First-principles data

Calculations on trigonal TaNbCTe2 (P3m1) with r²SCAN+rVV10 yield a nearest-neighbour bond length d(Ta–C) of 2.24 angstrom, a nearest-neighbour bond length d(Nb–C) of 2.28 angstrom, a nearest-neighbour bond length d(Nb–Te) of 2.82 angstrom and a nearest-neighbour bond length d(Ta–Te) of 2.82 angstrom.
Calculations on orthorhombic NiRu3Al4 (Pmmm) with r²SCAN yield a g(EF) of 0.49 per eV per atom.
Calculations on orthorhombic Ni3RuSi2 (Pmc21) with r²SCAN yield a reflectivity for light of wavelength 450 nm of 47 %, a reflectivity for light of wavelength 550 nm of 49 %, a reflectivity for light of wavelength 633 nm of 51 % and a reflectivity for light of wavelength 650 nm of 52 %.
With r²SCAN, we obtain for monoclinic Sr2ZnGa2 (C2/m) an elastic constant C46 of -2.7 GPa.
Calculations on RbKAuAs (Ama2) with r²SCAN+rVV10 yield a me* of 0.36 mₑ.
Calculations on orthorhombic Li2PaSe3 (Immm) with HSE06 yield a computed VBM–CBM gap of 2.08 eV.
With r²SCAN+rVV10, we obtain for monoclinic Ca4GeBr4 (C2/m) an energy offset between the first and second valence bands of 0.96 eV.
Calculations on Ag5PdF8 (I-4) with r²SCAN yield an elastic constant C16 of -5.2 GPa.